Simulation summary

| Crystal | Space group | System | Method | Remark | Result |
|---|---|---|---|---|---|
| HfTaC2 | I41/amd | - | DFT (r2SCAN) | - | volume per atom 12 Å³ per atom |
| CuInP2Se6 | P-31c | - | HSE06+D3 | - | volume per atom 22 Å³ per atom |
| Rb2NaCaBiSe(101) surface | No. 129 | - | r2SCAN+rVV10 | - | surface energy σ 0.4 J/m2 |
| BiSbAsTe3SI | No. 160 | - | rev-vdW-DF2 | - | magnetic moment per atom 0.0 μB/atom |
| ordered Ba0.5Ca0.5N2(111) surface | No. 12 | - | DFT-LDA | - | work function φ 1.9 eV |
| YCo4Sn3Sb9 (yttrium cobalt tin antimonide) | No. 146 | - | r2SCAN+rVV10 | - | theoretical Eg 0.3 eV |
| ScHfB4 | P6/mmm | spin-orbit: if heavy | the Boltzmann equation for a metal (on r2SCAN's electron-phonon coupling, with PBEsol's spin-orbit correction) | - | phonon contribution to the electrical resistivity at 300 K at the r2SCAN level, with any spin-orbit coupling (SOC) correction included 11.60 micro-ohm cm; phonon-limited resistivity along the most conductive direction at 300 K 9.93 micro-ohm cm; resistivity anisotropy ρ_max/ρ_min 1.76; electron mean free path λ at 300 K (r2SCAN, with any SOC correction) 16.5 nm; Drude relaxation time at 300 K (r2SCAN, with any spin-orbit correction) 21.7 fs; r2SCAN resistivity of a square wire of width 8 nm at 300 K, including any spin-orbit correction 22.8 micro-ohm cm |
| ordered K0.5Li0.5LuO2 | No. 164 | - | hybrid DFT (HSE06) | - | static dielectric constant ε0 17 |
| ZnMoN2 (zinc molybdenum nitride) | No. 186 | temperature: 300, grain: 20 | DFT (r2SCAN) | - | c-axis lattice thermal conductivity at 300 K from the Boltzmann transport equation with r2SCAN 12.09 W/m·K |
| Ti-Ta compound Ti2Ta | No. 191 | - | DFT (r2SCAN) | - | magnetic moment per atom 0.0 μB/atom |
| ZnGa2GeN4 | No. 31 | - | r2SCAN+rVV10 | - | magnetic moment per atom 0.0 μB/atom |
| Y-Cu-Ga compound YCu3Ga2 | No. 191 | - | DFT (r2SCAN) | - | elastic shear modulus 57 GPa; Young's modulus E 146 GPa |
| Th-Pt-Hg compound ThPtHg | No. 187 | - | r2SCAN+rVV10 | - | magnetic moment per atom 0.0 μB/atom |
| RuIr3GaGe3 | R3 | - | Meep, on r2SCAN+rVV10 | - | dense L/S contrast of the mask 97.0 %; two-pitch best-focus delta of the mask 5.7 nm |
| Nb-Mo-Ru-Ga compound Nb3Mo2Ru2Ga2 | No. 139 | - | DFT (PBEsol) | - | volume per atom 15 Å³ per atom |
| LiMo2O3(OH) | No. 8 | - | r2SCAN+U | - | largest local moment 1.71 μ_B; magnetisation μ0M 0.00 T |
| Ta2PdSe6 (tantalum palladium selenide) | No. 12 | - | r2SCAN+rVV10 | - | compression modulus 42 GPa |
| Sr3Ge2P2(10-2) surface | No. 11 | - | r2SCAN+rVV10 | - | work function φ 2.3 eV |
| BaLaSe2 (barium lanthanum selenide) | No. 166 | - | DFT (PBEsol) | - | theoretical Eg 0.0 eV |
| WCoB (tungsten cobalt boride) | No. 62 | (001) facet, without spin polarization | DFT (r2SCAN) | - | work function φ 4.7 eV |
| Ho4In2O9 | Cmc21 | - | hybrid DFT (HSE06) | 4f levels left out | theoretical lowest direct bandgap 4.10 eV |
| InGa3S4 | P21/m | temperature: 300 | r2SCAN+rVV10 | - | r2SCAN Boltzmann-transport lattice thermal conductivity κl along the best-conducting direction at 300 K 13.70 W/m·K; isotopically pure average lattice thermal conductivity at 300 K (r2SCAN, BTE) 6.79 W/m·K; relative weight of four-phonon processes in the scattering of heat-conducting phonons at 300 K (r2SCAN Boltzmann transport) 6.0 %; thermal-conductivity-weighted median phonon mean free path at 300 K from r2SCAN BTE calculations 65.9 nm; κ_lat along the a axis at 300 K from the phonon Boltzmann equation in r2SCAN 2.70 W/m·K; κ_lat,b (300 K, BTE, r2SCAN) 13.70 W/m·K |
| LaBiTh2O4 (lanthanum bismuth thorium oxide) | No. 123 | temperature: 300 | DFT (r2SCAN) | - | r2SCAN Boltzmann-transport lattice thermal conductivity κl along the best-conducting direction at 300 K 8.28 W/m·K; isotopically pure average lattice thermal conductivity at 300 K (r2SCAN, BTE) 6.58 W/m·K; relative weight of four-phonon processes in the scattering of heat-conducting phonons at 300 K (r2SCAN Boltzmann transport) 7.9 %; thermal-conductivity-weighted median phonon mean free path at 300 K from r2SCAN BTE calculations 18.4 nm; κ_lat along the a axis at 300 K from the phonon Boltzmann equation in r2SCAN 8.28 W/m·K; κ_lat,b (300 K, BTE, r2SCAN) 8.28 W/m·K |
| Sc4O4Se3 | No. 38 | - | Boltzmann transport at a constant relaxation time (r2SCAN's bands fitted to HSE06's, with spin-orbit coupling) | - | conductivity mass for p-type doping of 10²¹ cm⁻³ at 600 K 0.26 mₑ; S (p-type, 10²¹ cm⁻³, 600 K, constant τ) 72 μV K⁻¹; n-type PF_best/PF_worst at 600 K and the optimal doping for the best axis 346.8; p-type power factor anisotropy at 600 K (best-axis peak over worst-axis value at the same doping) 77.6; electron complexity factor at 600 K and n = 10²¹ cm⁻³ 4.4; complexity factor Nv*K* for p-type doping of 10²¹ carriers/cm³ at 600 K 10.5 |
| HfWTe2 (hafnium tungsten telluride) | No. 11 | - | vdW-DF3-opt2 | - | magnetic moment per atom 0.0 μB/atom |
| Ca3Ta4O12F2 | No. 166 | - | DFT (r2SCAN) | - | volume per atom 13 Å³ per atom |
| NiTa2O6 | P321 | - | r2SCAN+U | - | elastic shear modulus 109 GPa; Young's modulus E 281 GPa |
| Sr2AgInAsPH2 | No. 53 | - | DFT (r2SCAN) | - | magnetic moment per atom 0.0 μB/atom |
| Ga2OF4 | No. 2 | - | r2SCAN+rVV10 | - | formation enthalpy -2.7 eV atom⁻¹ |
| chalcopyrite ZnGeSb2(112) surface | No. 122 | - | r2SCAN+rVV10 | may be polar | surface energy σ 0.7 J/m2 |
| Sr2LuTaN4 (strontium lutetium tantalum nitride) | No. 13 | (121) facet | DFT (r2SCAN) | - | surface energy σ 0.7 J/m2 |
| Mg2Ni4SnSb (magnesium nickel tin antimonide) | No. 123 | - | DFT (PBEsol) | - | volume per atom 14 Å³ per atom |